Computed values

In2GaAlO6 [P-6m2] was studied in MACE-MPA-0 (machine-learned potential), where its K_0 equals 168 GPa. Within LDA, BAlAs₂ [P-4m2, #115] is found to have a K_0 of 97 GPa. Within SevenNet-l3i5 (machine-learned potential), Ge2SSe [P4/mmm] is found to have a K_0 of 57 GPa. NbLiNaO₂ [Cm, #8] was studied in PET-OMat-S (machine-learned potential), where its K_0 equals 72 GPa. Al was studied in PBEsol, where its K_0 equals 83 GPa. Experimentally, it has a bulk modulus of 70 GPa (typical value). Within LDA, Al2AsSb [R3m] is found to have a K_0 of 64 GPa. Within PBE, RbCs₂F₃ [I4/mmm, #139] is found to have a K_0 of 21 GPa. Zr₃Si₃N₈ [C2, #5] was studied in MACE-MPA-0 (machine-learned potential), where its K_0 equals 141 GPa.